{"compound": "PtNi5", "space_group": "P4/mmm, No. 123", "method": "r²SCAN", "states at the Fermi level [per eV per atom]": 1.30}
{"compound": "Ir5HfSc4", "space_group": "P4/mmm, No. 123", "method": "r²SCAN", "states at the Fermi level [per eV per atom]": 0.27}